* CeNi₄IrAs₃ (Cmc2₁): DFT-PBE maximum local magnetic moment 0.66 μ_B, net magnetization 0.00 T, Fermi-level spin polarization magnitude 0.0 %, E(lowest non-FM order) − E(FM) -3 meV per magnetic atom
* Mg(ClO4)2 (R-3): r2SCAN+rVV10 magnetization M 0.00 μB/atom
* Tl₂Te (Fm3̄m): r2SCAN+rVV10 computed energy band gap 0.00 eV
* Pd₃Se₂S₄ (C2/c): DFT-r2SCAN ρ_calc 4.94 g/cm3, formation energy ΔEcp relative to the most competing phases 23 meV per atom, cohesive energy (E_coh) 3.56 eV per atom
* BaTc₂As₂ (I4/mmm): DFT-r2SCAN volume per atom 22.0 Å3/atom
* VWB₂ (Amm2): DFT-PBE formation energy from the elements -0.66 eV per atom
* NaB₂F₇ (Cm): DFT-r2SCAN magnetization M 0.00 μB/atom
* YZr₂SbO₄ (P4/mmm): DFT-r2SCAN ρ_calc 6.32 g/cm3, cohesive energy (E_coh) 6.78 eV per atom, D(EF) 0.214 per eV per atom
* FeCl₂F (Immm): r2SCAN+rVV10 ρ_calc 3.14 g/cm3, cohesive energy (E_coh) 3.75 eV per atom
* CoMoO(PO4) (C2/c): a study of an altermagnet's splitting in HSE06 (with r2SCAN+U's k-mesh correction) (remark: from a coarse k-mesh) average altermagnetic spin splitting (HSE06) 0.138 eV
* Mn₂O₃ (Cc), transition: Curie: r2SCAN+U fit to orders, Monte Carlo TC (energy-mapping method) 176 K; vs experiment: Mn2O3 (γ, tetragonal spinel-like, I41/amd): Curie temperature 39 K
* MnFe₂Se₄ (I222): DFT-r2SCAN formation energy from the elements -0.51 eV per atom
* Cs₄AuSbCl₁₀ (P4/mmm): r2SCAN+rVV10 formation energy from the elements -1.64 eV per atom
* CdAlSbTe (R3m): r2SCAN+rVV10 K0 49 GPa
* Ca2TiReO6 (C2/m): DFT-r2SCAN ρ_calc 5.91 g/cm3, cohesive energy (E_coh) 6.21 eV per atom
* YMn₄Fe₄Ga₄ (I4/mmm): DFT-PBE maximum local magnetic moment 2.72 μ_B, net magnetization 0.00 T, Fermi-level spin polarization magnitude 0.0 %, E(lowest non-FM order) − E(FM) -5 meV per magnetic atom